Crystal, Symmetry, System, Functional, Result
RbAgO, P4/nmm, -, DFT (LDA), lowest q = 0 optical phonon frequency ν_opt (minus sign if imaginary) -65.06 cm^-1
CuAlCl4, P-42c, +4.5% shear strain between [001] and [110], DFT-PBEsol, lowest q = 0 optical phonon frequency ν_opt (minus sign if imaginary) 53.22 cm^-1; ⟨ε∞⟩ 3.172; directionally averaged long-wavelength refractive index 1.781
Au3Cd, Fm-3m, -, DFT-PBEsol, lowest q = 0 optical phonon frequency ν_opt (minus sign if imaginary) 83.95 cm^-1
Li2NbPO6, R3, -, DFT-PBE, lowest q = 0 optical phonon frequency ν_opt (minus sign if imaginary) 177.1 cm^-1; ⟨ε∞⟩ 4.147; directionally averaged long-wavelength refractive index 2.037; optical anisotropy Δn (ne − no) -0.376
GeSi3O8, Cmmm, -, rigid-ion Morse (force field), lowest q = 0 optical phonon frequency ν_opt (minus sign if imaginary) 191.8 cm^-1
antifluorite K2O, Fm-3m, -1.6% uniaxial strain along [111], DFT (LDA), lowest q = 0 optical phonon frequency ν_opt (minus sign if imaginary) 164.7 cm^-1
Y2In3N5, I4/mmm, -, PET-OMat-S (machine-learned potential), lowest q = 0 optical phonon frequency ν_opt (minus sign if imaginary) 83.62 cm^-1
Sc2GaAl2N5, R-3m, on the lattice of Sc2InAl2N5, DFT-PBEsol, lowest q = 0 optical phonon frequency ν_opt (minus sign if imaginary) 81.29 cm^-1; ⟨ε∞⟩ 8.774; directionally averaged long-wavelength refractive index 2.962